DFT results

barium metatantalate (P-31m), 600 K by DFT (r2SCAN) => 50% thermal conductivity accumulation frequency at 100 nm grain size 61 cm-1, 90% thermal conductivity accumulation frequency at 100 nm grain size 248 cm-1
CsAgTeS$_3$ (P2$_1$/c), 300 K by r2SCAN+rVV10 => 50% thermal conductivity accumulation frequency at 100 nm grain size 25 cm-1, 90% thermal conductivity accumulation frequency at 100 nm grain size 77 cm-1
LiCo$_5$S$_8$ (F-43m), 600 K by DFT (r2SCAN) => 50% thermal conductivity accumulation frequency at 100 nm grain size 76 cm-1, 90% thermal conductivity accumulation frequency at 100 nm grain size 160 cm-1
MgZnGeO$_4$ (P4$_1$22), 600 K by DFT (r2SCAN) => 50% thermal conductivity accumulation frequency at 100 nm grain size 88 cm-1, 90% thermal conductivity accumulation frequency at 100 nm grain size 228 cm-1
BaCuP (P-6m2), 300 K by DFT (r2SCAN) => 50% thermal conductivity accumulation frequency at 100 nm grain size 67 cm-1, 90% thermal conductivity accumulation frequency at 100 nm grain size 123 cm-1
DySCl (P2$_1$/c), 600 K by DFT (r2SCAN) => 50% thermal conductivity accumulation frequency at 100 nm grain size 54 cm-1, 90% thermal conductivity accumulation frequency at 100 nm grain size 232 cm-1
MgHgS$_2$ (P3m1), 300 K by DFT (r2SCAN) => 50% thermal conductivity accumulation frequency at 100 nm grain size 109 cm-1, 90% thermal conductivity accumulation frequency at 100 nm grain size 160 cm-1
NaSnN (P6$_3$mc), 300 K by r2SCAN+rVV10 => 50% thermal conductivity accumulation frequency at 100 nm grain size 111 cm-1, 90% thermal conductivity accumulation frequency at 100 nm grain size 171 cm-1
Cd2ZnTe3 (Cc), at 300 K by r2SCAN+rVV10 => 50% thermal conductivity accumulation frequency at 100 nm grain size 31 cm-1, 90% thermal conductivity accumulation frequency at 100 nm grain size 89 cm-1
NdZnSbO (P4/nmm), at 600 K by DFT (r2SCAN) => 50% thermal conductivity accumulation frequency at 100 nm grain size 65 cm-1, 90% thermal conductivity accumulation frequency at 100 nm grain size 377 cm-1
Ga3PSe3 (Pmn21), at 600 K by DFT (r2SCAN) => 50% thermal conductivity accumulation frequency at 100 nm grain size 58 cm-1, 90% thermal conductivity accumulation frequency at 100 nm grain size 119 cm-1
hafnium oxide (Pmn2$_1$), 300 K by DFT (r2SCAN) => 50% thermal conductivity accumulation frequency at 100 nm grain size 118 cm-1, 90% thermal conductivity accumulation frequency at 100 nm grain size 374 cm-1
Ni$_2$FeTaO$_6$ (R3), 600 K by r2SCAN+U => 50% thermal conductivity accumulation frequency at 100 nm grain size 78 cm-1, 90% thermal conductivity accumulation frequency at 100 nm grain size 208 cm-1
lead tetraborate (Pmn2$_1$), 300 K by DFT (r2SCAN) => 50% thermal conductivity accumulation frequency at 100 nm grain size 216 cm-1, 90% thermal conductivity accumulation frequency at 100 nm grain size 500 cm-1
Y$_3$Mg$_2$VS$_8$ (R-3m), 600 K by DFT (r2SCAN) => 50% thermal conductivity accumulation frequency at 100 nm grain size 54 cm-1, 90% thermal conductivity accumulation frequency at 100 nm grain size 133 cm-1
strontium gallate (P2$_1$/c), 600 K by DFT (r2SCAN) => 50% thermal conductivity accumulation frequency at 100 nm grain size 42 cm-1, 90% thermal conductivity accumulation frequency at 100 nm grain size 240 cm-1
SrLaAsTe (R3m), 300 K by r2SCAN+rVV10 => 50% thermal conductivity accumulation frequency at 100 nm grain size 66 cm-1, 90% thermal conductivity accumulation frequency at 100 nm grain size 108 cm-1
Ca3GaN3 (Cmcm), at 600 K by DFT (r2SCAN) => 50% thermal conductivity accumulation frequency at 100 nm grain size 90 cm-1, 90% thermal conductivity accumulation frequency at 100 nm grain size 320 cm-1
BaInAlTe$_4$ (P4/nbm), 600 K by r2SCAN+rVV10 => 50% thermal conductivity accumulation frequency at 100 nm grain size 32 cm-1, 90% thermal conductivity accumulation frequency at 100 nm grain size 77 cm-1
Te$_2$Se (P6$_3$mc), 300 K by r2SCAN+rVV10 => 50% thermal conductivity accumulation frequency at 100 nm grain size 39 cm-1, 90% thermal conductivity accumulation frequency at 100 nm grain size 113 cm-1
Na$_3$Ca$_3$InP$_4$ (P6$_3$mc), 300 K by DFT (r2SCAN) => 50% thermal conductivity accumulation frequency at 100 nm grain size 42 cm-1, 90% thermal conductivity accumulation frequency at 100 nm grain size 194 cm-1
YSc$_2$AlS$_6$ (R3), 600 K by DFT (r2SCAN) => 50% thermal conductivity accumulation frequency at 100 nm grain size 60 cm-1, 90% thermal conductivity accumulation frequency at 100 nm grain size 182 cm-1
Ba$_2$MgSeO$_6$ (Fm-3m), 600 K by DFT (r2SCAN) => 50% thermal conductivity accumulation frequency at 100 nm grain size 80 cm-1, 90% thermal conductivity accumulation frequency at 100 nm grain size 227 cm-1
CaPt3O6 (Cmmm), at 300 K by DFT (r2SCAN) => 50% thermal conductivity accumulation frequency at 100 nm grain size 109 cm-1, 90% thermal conductivity accumulation frequency at 100 nm grain size 228 cm-1